Calculated properties

formula; case; method; remark; result
OH-terminated α-cristobalite SiO2(101) with 4.9 single Si-OH groups per nm²; "band of the bend of OH bonded to Si (mixed with the Si-O stretch of OH bonded to Si; motion of the slab's own bonds; the higher in wavenumber of 2 such; 2 modes per cell) at the reacting site before the step O-SiMe3* + HfCl4 → O-HfCl3* + SiMe3Cl (earlier: SiMe3(NMe2) binds at O-H and loses NMe2 as HNMe2), 1.6 nm² cell"; r2SCAN+rVV10; such values missed their lab check in r2SCAN+rVV10; harmonic wavenumber (intensity-weighted mean) 976 cm-1
a Si dangling bond (backed by two Si and one O) with added Cl near the interface of Al2O3 on Si(001); 0.6 Å into the Si from interface 1, the upper (001) face of Si against Al2O3; HSE06 hybrid DFT; "one site in one model; the site was built around H, so may be tight; a lower structure may be missing; not checked against measurements"; "passivation reaction energy (negative if exothermic) exchanging atoms with Cl2 molecules (Fermi level at mid-gap of Si) -2.15 eV; passivation reaction energy (negative if exothermic) from HCl, releasing 1/2 H2 (Fermi level at mid-gap of Si) -1.17 eV"